Calculated properties

[vdW-DF3-opt1] chromium tetraboride (Immm), +1.6% biaxial strain in the (001) plane, other dimensions held: density of electronic states g(E) within roughly 0.2 eV on either side of the Fermi level = 0.133 states/eV per atom, E(ε) − E(0) = 7.429 meV atom⁻¹, average in-plane stress (σxx + σyy)/2 (tensile > 0) = 9.767 GPa
[OFR2] NbRhNi (I4mm): density of electronic states g(E) within roughly 0.2 eV on either side of the Fermi level = 0.511 states/eV per atom, mean Fermi velocity ⟨vF⟩ = 3.584 10⁵ m/s
[LDA] HfMoS3Te (P3m1), at 2 GPa: density of electronic states g(E) within roughly 0.2 eV on either side of the Fermi level = 0.653 states/eV per atom
[HSE06] LaEuPo2 (P4/mmm), +2.25% shear strain between [001] and [100]: density of electronic states g(E) within roughly 0.2 eV on either side of the Fermi level = 0.336 states/eV per atom, DOS spin polarization near EF = 3.14 %, maximum local spin moment = 6.996 μ_B, E(ε) − E(0) = 0.771 meV atom⁻¹, shear stress τ = 0.294 GPa
[WC] HfV3P2 (I4mm): density of electronic states g(E) within roughly 0.2 eV on either side of the Fermi level = 0.800 states/eV per atom
[LAK] TiSi2S6 (P-31m): density of electronic states g(E) within roughly 0.2 eV on either side of the Fermi level = 0.075 states/eV per atom
[WC] fluorite-type nickel disilicide, -2.25% biaxial strain in the (110) plane, other dimensions held: density of electronic states g(E) within roughly 0.2 eV on either side of the Fermi level = 0.292 states/eV per atom, mean Fermi velocity ⟨vF⟩ = 6.195 10⁵ m/s
[MS-B86bl] In3GaNAs3 (P3m1): density of electronic states g(E) within roughly 0.2 eV on either side of the Fermi level = 0.095 states/eV per atom